DFT results

glassy InGaZnO4, O atom (bonded to 1 In and 2 Ga at 1.82 to 2.16 Å), quenched sample no. 7, free of defects; LAK on r2SCAN geometries (remark: such values missed their lab check; a learned potential made the glass); C_Q (e²qQ/h) of ¹⁷O: 4.74 MHz